DFT results

PET-OMat-S (machine-learned potential) run on Ga3BNAs3 (space group Cm) (remark: without LO-TO splitting) finished: top zone-centre optical mode = 802 1/cm
r²SCAN run on CoCuAl3 (space group R3m) (remark: doubtful; without LO-TO splitting) finished: top zone-centre optical mode = 359 1/cm